- C20F18 (space group #5): rVV10 (remark: doubtful) conduction-band effective mass 7.81 mₑ
- Ge3Si4C5 (space group P3m1): PET-OMat-S (machine-learned potential) lowest zone-center optical phonon frequency (negative if imaginary) -36.65 cm^-1
- BaLaNiO6Sb (space group #8): r2SCAN magnetic moment 0.20 μ_B/atom
- Ba2GaO6V (space group #225): HSE06 ρ 6.699 g/cc, mean distance to the closest neighbouring atom 2.086 Å, a-axis lattice constant 7.868 Å, average distance from the V site to its 6 nearest neighbors 1.894 Å
- ScCr2AlO6 (space group R3): r2SCAN formation energy per atom -2.97 eV atom⁻¹
- Ta5W4Mo (space group P4/mmm), +1.5% uniaxial strain along [110]: optB88-vdW average DOS within approximately ±0.2 eV of the Fermi level 0.673 states/eV per atom
- LaPt2Si2 (space group I4/mmm): optB86b-vdW+U+SOC average DOS within approximately ±0.2 eV of the Fermi level 0.604 states/eV per atom
- Mn2Sc (space group #227): vdW-DF-cx volume 13.4 Å³ per atom
- Au3Ni4 (space group #139), nonmagnetic calculation: r²SCAN-L (remark: doubtful: it includes the strain energy of another functional's geometry) ΔE relative to the ferromagnetic (FM) start 42.73 meV per Ni atom
- PtU (space group #63), (001) plane strained biaxially by +3.6%, remaining dimensions unchanged: PBEsol (remark: doubtful: a label or description may not fit the structure that was computed; without LO-TO splitting) ω_max(Γ) 124 cm^-1
- niobium monoselenide (NbSe) (space group #194): PET-OMAD-S (machine-learned potential) volume 17.1 Å³ per atom
- Mg2STe (space group #122): evGW0@PBEsol computed direct band gap 3.955 eV